Simulation summary

With r²SCAN, we obtain for a neutral O monovacancy (VO) (4-fold site) in BiRu3O6 (R3) (30-atom supercell, referenced to the pure elements) an energy of formation of 2.58 eV.
Calculations on a neutral Ru vacancy in Cs2RuCl5Br (I4mm) (36-atom cell, from the pure elements) with r2SCAN+rVV10 (remark: doubtful: it includes the strain energy of another functional's geometry) yield an energy of formation of 4.06 eV.
With HSE, we obtain for neutral antisite Mg on the Sn sublattice (MgSn) in MgYSn2 (P4/mmm) (32-atom supercell, referenced to the pure elements) (remark: doubtful: it includes the strain energy of another functional's geometry) an energy of formation of 0.22 eV.
Calculations on neutral H at an interstitial site (H_{i}) in ordered V3W0.5Mo0.5 (Amm2) (32-atom supercell, referenced to the pure elements) with SOGGA (remark: doubtful: it includes the strain energy of another functional's geometry) yield an energy of formation of -0.41 eV.